Computed values

At the r2SCAN with spin-orbit coupling, ΔSCF scaled to measurement level, F4 Lu2 O1 [Pmma] (ion: Sb3+) shows a Sb³⁺ A-band absorption energy of 4.34 eV and a Sb³⁺ emission energy of 2.65 eV.